OH-terminated amorphous SiO2 (4.1 OH nm⁻²), band of the twist of CH2 bonded to C and Si (mixed with the rock of CH3 bonded to C; the lower in wavenumber of 2 such; one mode per cell) at the reacting site after the step O-H* + O-Si(nPr)Cl2* → (O)2Si(nPr)Cl* + HCl (earlier: Si(nPr)Cl3 binds at O-H and loses Cl as HCl), 1.5 nm² cell by GGA-PBEsol (remark: such values missed their lab check in r2SCAN+rVV10; one small patch, and a learned potential made the glass; the product may have lower forms) → harmonic wavenumber 980 cm-1
In-Ga-Zn oxide (amorphous, 3:1:1 metal atomic ratio), O atom (bonded to 3 In at 1.99 to 2.13 Å), defect-free, quenched sample 6 by r2SCAN with semicore states (remark: such values missed their lab check; a learned potential made the glass; the sign means little, as η is near 1) → quadrupole coupling C_Q of ¹⁷O 4.61 MHz
periclase (MgO), scandium substituting for magnesium next to a magnesium monovacancy (Sc_Mg–V_Mg), in its lowest form at each charge by HSE06 (remark: not checked against measurements) → lowest principal value of the elastic dipole (positive if it expands the crystal) (charge -1, Fermi level at the valence band top) 4.9 eV, middle principal value of the elastic dipole (positive if it expands the crystal) (charge -1, Fermi level at the valence band top) 5.9 eV, highest principal value of the elastic dipole (positive if it expands the crystal) (charge -1, Fermi level at the valence band top) 6.5 eV
ordered Hf0.5Zr0.5O2 (space group No. 7), strontium substituting for hafnium next to tungsten substituting for hafnium (Sr_Hf–W_Hf), polar orthorhombic phase, Hf and Zr in alternate (001) planes, charge +1, spin 1/2, about C1 symmetry, nucleus: Zr with 7 O at 2.02 to 2.33 Å, 2.1 Å from the atom with the most spin by PBEsol on HSE06 geometries (remark: this charge is never the stable one; the isotropic part lacks core polarization) → axial ⁹¹Zr hyperfine coupling b (A∥ = a + 2b) 0.66 MHz
gas-phase ligand exchange Ni(acac)2 + AlH(CH3)2 → NiH(acac) + Al(acac)(CH3)2, acac: acetylacetonate by ωB97M-V//ωB97X-D3(BJ) (remark: not checked against measurements; a ground state's spin is unsure) → reaction enthalpy at 298 K -89.5 kJ/mol, Gibbs energy of reaction at 100 °C and 1 bar -88.8 kJ/mol, Gibbs energy of reaction at 200 °C and 1 bar -89.6 kJ/mol, Gibbs energy of reaction at 300 °C and 1 bar -90.6 kJ/mol, Gibbs energy of reaction at 400 °C and 1 bar -91.7 kJ/mol
Al2SbAs (space group P-4m2), Ru on Al's site, an ordered alloy by r2SCAN+rVV10 with HSE06 band edges (remark: such peaks were too low in GaN) → emission peak if radiative (electron capture at charge +1) 0.62 eV
the gas-phase protolysis AlF3 + CH3SH → Al(CH3S)F2 + HF by collision-limit rate theory on ωB97M-V//ωB97X-D3(BJ) (remark: this method missed its lab check on rates; no saddle was found, and the real rate may be far lower) → log10 of an upper bound on the rate constant in cm³ molecule⁻¹ s⁻¹ (100 °C, high-pressure limit) -19.7, log10 of an upper bound on the rate constant in cm³ molecule⁻¹ s⁻¹ (200 °C, high-pressure limit) -17.6, log10 of an upper bound on the rate constant in cm³ molecule⁻¹ s⁻¹ (300 °C, high-pressure limit) -16.1, log10 of an upper bound on the rate constant in cm³ molecule⁻¹ s⁻¹ (400 °C, high-pressure limit) -15.1
OH/H-terminated Si(100)-(2×1) (one of each per dimer, all OH on the same side of the dimer row), Cl atom (in Cl2Si; bonded to Si; one of 2 alike) of reacted SiCl2 (turned into Cl2HOSi (with OH from the slab, on Si)), coverage 0.85 per nm² by r2SCAN+rVV10 (remark: the surface is metastable, as it has a lower form; other products may be lower) → bond length Cl-Si 2.06 Å, height above the adsorbate-free surface's top heavy atom 2.1 Å
adsorbate-free monoclinic ZrO2(001) surface, ordered monolayer of the thiol C18H38S (R-SH → RS* + H*, R = octadecyl, H* on a surface anion), 2.48 molecules per nm², 2 per cell by r2SCAN+rVV10 on rev-vdW-DF2 geometries (remark: not checked against measurements; the surface may rebuild to a lower form; includes a rearrangement of the surface) → reaction energy per molecule (from the uncoated surface and the gas, negative if favourable) -3.13 eV
bond-breaking step that turns adsorbed CH3C(N)NC into adsorbed CH2C(N)NC plus hydrogen adatom on Al/Ru-terminated RuAl(110) by rev-vdW-DF2 (remark: this method missed its lab check) → activation barrier from the adsorbed reactant 0.99 eV
zincblende GaAs, antisite gallium on the arsenic sublattice next to magnesium substituting for gallium (Ga_As–Mg_Ga), charge +3 by r²SCAN (remark: such values missed their lab check; one k-point can split like atoms by about 0.3 eV) → initial-state As 3d binding-energy shift from the perfect crystal (mean over 3 atoms 3.3 Å from the defect's centre) 0.89 eV, initial-state As 3d binding-energy shift from the perfect crystal (mean over 2 atoms 4.2 Å from the defect's centre) 0.72 eV, initial-state As 3d binding-energy shift from the perfect crystal (mean over 3 atoms 4.8 Å from the defect's centre) 0.71 eV
Ti–N bond breaking by OH⁻(aq) in the TiF3-NHTi(OH)3 cluster model of an oxidized Ti nitride surface, 3 further explicit waters, etchant at 1 mol/L, hydrolysis by PBE0-D3(BJ)/SMD//B3LYP-D4 (remark: this method missed its lab check; the change with temperature is unreliable; rough, as its top isn't a saddle; the metal has fewer neighbors than in many solids, so may react far more easily than its film; the metal may hold too few waters; ωB97M-V's barriers on metals are below measured ones; forms with a further bridge, which can be much lower, were left out) → log10 of the Eyring rate per bond in s⁻¹ (80 °C, 1 mol/L of etchant) 10.2
NiSi (space group No. 62), randomly distributed substitutional Co on Ni sites, 12.0 per 100 lattice sites, or 24% of the Ni sites, atoms at rest, averaged over directions by LDA + Kubo-Greenwood on PBEsol geometries (remark: over 15% unsure, as the sampled cells differ) → residual resistivity 26.1 μΩ cm, residual resistivity per defect concentration 2.2 μΩ cm per % of sites
amorphous In-Ga oxide (In:Ga = 2:1), In atom (bonded to 6 O; 3.16 Å from the defect) at an O vacancy holding one H (charge +1; as H on metal; the missing O was bonded to 2 In and 1 Ga; nearest metals Ga at 1.9 Å, In at 2.3 Å, In at 2.6 Å, In at 3.2 Å and In at 3.4 Å) by HSE06 on r2SCAN geometries (remark: such values missed their lab check, which had only other elements; a learned potential made the glass) → quadrupole coupling C_Q of ¹¹⁵In 317 MHz
first transition state for Ga–Sb bond cleavage in GaCl2(H2O)-SbH2 (GaSb cluster model) by H3PO4 in water, 3 further explicit waters, etchant at 1 mol/L, a path on which the metal first binds the new group; at this point: Ga-O forms, Ga-O breaks and 2 H transfers by B3LYP-D4/C-PCM → Ga-Sb distance (bond to the leaving group) 2.621 Å, magnitude of the imaginary frequency 621 cm-1, Ga-O distance (forming bond) 2.560 Å, angle between the forming bond and the bond to the leaving group 82 degrees
Co(tmeda)Cl2 adsorbed on Co/Si-terminated CoSi(100) precovered with 5.1 CH3 per nm², 1.56 nm² cell, tmeda: tetramethylethylenediamine by rev-vdW-DF2 → shortest bond from adsorbate Co to surface Si 2.17 Å, shortest bond from adsorbate Co to surface Co 2.67 Å, shortest bond from adsorbate Cl to surface Co 2.24 Å, Co-N bond length within the adsorbate 2.20 Å, longest C-N bond length within the adsorbate 1.49 Å, C-C bond length within the adsorbate 1.52 Å